[RPBE//r2SCAN+rVV10] α-cristobalite SiO2(101) slab terminated by 4.9 single Si–OH groups per nm² of surface, etch step (*O)2HfF2 + H2O(g) → (*O)HfF2(OH) + *OH (H2O breaking the Hf-O back bond; once the site has reacted with 1 HF; Hf in place of the reacting Si atom; the site also has a dative bond to *OH), in-plane cell area of 1.63 nm² (remark: not checked against measurements): ΔE_ads prior to reaction (< 0 when bound) = -0.44 eV, reaction energy from separated reactants to product = 0.41 eV
[HSE06-D3(BJ)//r2SCAN+rVV10 with a CCSD(T) cluster correction] 2×1-reconstructed Si(001), otherwise Br-terminated, reaction SiH4(g) → SiH3* + H* (dissociative adsorption) at the two atoms of one dimer (bare Si and bare Si), surface supercell of 2.36 nm² (remark: not checked against measurements): adsorption energy of the reactant before it reacts (negative values mean binding) = -0.54 eV, reaction energy relative to the separated reactants = -2.38 eV